DFT results

crystal	theory	remark	result
largely disordered NiZr/HfO2, with 2 O/nm² at the interface	r2SCAN meta-GGA	a learned potential made the glass; this method failed its lab check	effective work function 3.612 eV
4H-SiC(000-1) covered by ZrGa	r²SCAN with HSE06 band edges	this method failed its lab check	electron barrier 1.94 eV; hole barrier 1.20 eV
hexagonal ZnO(10-10) on top of orthorhombic Zr3N4(100)	r²SCAN+rVV10	-	work of separation 2.06 J/m²; shortest distance across 1.95 Å; interface dipole 0.30 eV
trigonal Ti2O(10-10) on top of anti-ThCr2Si2-type La2BiO2(103)	r²SCAN+rVV10	-	work of separation 2.43 J/m²; shortest distance across 1.87 Å; contact potential 0.15 eV
orthorhombic SrSn(010) contact on cubic Sc2O3(110)	r²SCAN+rVV10 with HSE06 band edges	this method failed a lab check: a barrier's change between two metals on one substrate	electron barrier 1.06 eV; hole barrier 4.62 eV
bcc W(110) on top of tetragonal Zr3Si(110)	r²SCAN+rVV10	-	work of separation 4.69 J/m²; shortest distance across 2.45 Å; contact potential 1.38 eV
hexagonal Y5Ge3(10-10) on top of hexagonal CrSi2(10-10)	r²SCAN+rVV10	-	shortest distance across 2.46 Å
hexagonal Pt2B(0001) contact on cubic SrTe(100)	r²SCAN+rVV10 with HSE06 band edges	this method failed a lab check: a barrier's change between two metals on one substrate	electron barrier 0.64 eV; hole barrier 1.56 eV
orthorhombic ScSi(010) contact on tetragonal AlInAs2(100) [zincblende (110)]	r²SCAN+rVV10 with HSE06 band edges	this method failed a lab check: a barrier's change between two metals on one substrate	electron barrier 0.56 eV; hole barrier 0.84 eV
InAsP (P content 31.25%)/CdSe heterojunction, strained to In0.125Ga0.875Sb (110)	HSE06 + SOC	this method failed a lab check: barrier for electrons	electron barrier from the first layer into the second 0.298 eV
HfH2 on Si(111)	r2SCAN meta-GGA	-	interface energy 0.88 J/m²
orthorhombic HfSi2(021) on top of orthorhombic BaAg2(011)	r²SCAN+rVV10	-	work of separation 1.52 J/m²; shortest distance across 2.49 Å; contact potential 2.51 eV